DFT results

r2SCAN+rVV10 gives NbZr3Se8 (R-3m, #166) an average Bader volume per Zr atom of 13.2 Å³, an average Bader volume per Nb atom of 13.7 Å³ and an average Bader volume per Se atom of 31.3 Å³. r2SCAN predicts that Ag2Mg2TeO6 (C2/m) has an average Bader volume per Ag atom of 23.3 Å³, an average Bader volume per Mg atom of 4.7 Å³, an average Bader volume per Te atom of 8.5 Å³ and an average Bader volume per O atom of 14.5 Å³. r2SCAN gives Zr2Te (C2/m, #12) an average Bader volume per Zr atom of 20.1 Å³ and an average Bader volume per Te atom of 29.8 Å³. r2SCAN predicts that Al2PtEuGe (I4mm, #107) has an average Bader volume per Eu atom of 19.2 Å³, an average Bader volume per Pt atom of 34.3 Å³, an average Bader volume per Al atom of 8.4 Å³ and an average Bader volume per Ge atom of 27.4 Å³. r2SCAN+rVV10 gives La7C2Bi3 (Cmmm, #65) an average Bader volume per La atom of 25.0 Å³, an average Bader volume per C atom of 16.7 Å³ and an average Bader volume per Bi atom of 46.2 Å³. r2SCAN gives Sr2Au2Pb (Cmmm) an average Bader volume per Sr atom of 19.9 Å³, an average Bader volume per Au atom of 30.0 Å³ and an average Bader volume per Pb atom of 43.2 Å³. r2SCAN predicts that Sr2Ga2F10·H2O (Cmce, #64) has an average Bader volume per Sr atom of 16.2 Å³, an average Bader volume per Ga atom of 6.6 Å³, an average Bader volume per O atom of 15.5 Å³, an average Bader volume per H atom of 1.4 Å³ and an average Bader volume per F atom of 14.0 Å³. r2SCAN gives Sr3In2Sn9 (Immm) an average Bader volume per Sr atom of 22.2 Å³, an average Bader volume per In atom of 27.8 Å³ and an average Bader volume per Sn atom of 33.6 Å³. r2SCAN predicts that Cu12Sc (I4/mmm, #139) has an average Bader volume per Sc atom of 11.4 Å³ and an average Bader volume per Cu atom of 12.6 Å³. r2SCAN predicts that La8Ir4Ag (C2/m) has an average Bader volume per La atom of 27.9 Å³, an average Bader volume per Ir atom of 35.7 Å³ and an average Bader volume per Ag atom of 39.2 Å³. r2SCAN+rVV10 gives ReThI (R-3m, #166) an average Bader volume per Th atom of 23.5 Å³, an average Bader volume per Re atom of 23.8 Å³ and an average Bader volume per I atom of 45.5 Å³. r2SCAN gives CaPd5As2 (Immm) an average Bader volume per Ca atom of 14.0 Å³, an average Bader volume per Pd atom of 18.3 Å³ and an average Bader volume per As atom of 17.3 Å³. r2SCAN+U predicts that NbTi2Ba3O9 (P-3m1, #164) has an average Bader volume per Ba atom of 20.6 Å³, an average Bader volume per Ti atom of 7.3 Å³, an average Bader volume per Nb atom of 9.1 Å³ and an average Bader volume per O atom of 12.4 Å³. r2SCAN predicts that Ni7Lu3B2 (P63/mmc, #194) has an average Bader volume per Lu atom of 13.7 Å³, an average Bader volume per Ni atom of 13.4 Å³ and an average Bader volume per B atom of 8.0 Å³. r2SCAN+rVV10 gives C8H28Cl8N4O2Sn (P-1) an average Bader volume per N atom of 10.5 Å³, an average Bader volume per H atom of 4.1 Å³, an average Bader volume per Sn atom of 12.4 Å³, an average Bader volume per C atom of 7.6 Å³, an average Bader volume per O atom of 18.5 Å³ and an average Bader volume per Cl atom of 31.0 Å³. r2SCAN gives RhNb2Ti8 (C2/m, #12) an average Bader volume per Ti atom of 13.7 Å³, an average Bader volume per Nb atom of 24.1 Å³ and an average Bader volume per Rh atom of 27.4 Å³. r2SCAN predicts that Sr5Bi3O12 (P-1) has an average Bader volume per Sr atom of 16.8 Å³, an average Bader volume per Bi atom of 13.6 Å³ and an average Bader volume per O atom of 15.4 Å³. r2SCAN predicts that HgCdGeO4 (Cmcm) has an average Bader volume per Hg atom of 19.2 Å³, an average Bader volume per Cd atom of 14.1 Å³, an average Bader volume per Ge atom of 7.8 Å³ and an average Bader volume per O atom of 13.5 Å³. r2SCAN predicts that Pd12SiBi3 (P4/mmm, #123) has an average Bader volume per Pd atom of 16.2 Å³, an average Bader volume per Si atom of 12.4 Å³ and an average Bader volume per Bi atom of 18.9 Å³. r2SCAN gives TiPdF6 (R-3, #148) an average Bader volume per Pd atom of 14.7 Å³, an average Bader volume per Ti atom of 6.5 Å³ and an average Bader volume per F atom of 14.5 Å³. r2SCAN predicts that Ti5Fe4Sb4 (R3m) has an average Bader volume per Ti atom of 11.3 Å³, an average Bader volume per Fe atom of 15.6 Å³ and an average Bader volume per Sb atom of 25.2 Å³. r2SCAN gives CaY2Zr3N6 (C2/m) an average Bader volume per Ca atom of 11.2 Å³, an average Bader volume per Y atom of 12.9 Å³, an average Bader volume per Zr atom of 11.4 Å³ and an average Bader volume per N atom of 14.4 Å³. r2SCAN+rVV10 predicts that lithium indium telluride (Pna21, #33) has an average Bader volume per Li atom of 4.0 Å³, an average Bader volume per In atom of 24.3 Å³ and an average Bader volume per Te atom of 51.3 Å³. r2SCAN predicts that ordered ZnIn0.5Ga2.5 (Immm, #71) has an average Bader volume per Zn atom of 16.2 Å³, an average Bader volume per In atom of 24.3 Å³ and an average Bader volume per Ga atom of 18.3 Å³.